Computed values

Calculations on substitutional P on the W site at the 1/2⟨111⟩ edge dislocation in tungsten (W) (Im-3m) (Burgers vector 1/2⟨111⟩, line along ⟨112⟩, glide plane (110), one defect per 7.7 Å of line) with PBEsol yield a distance r from the core center, most stable site of 0.7 Å.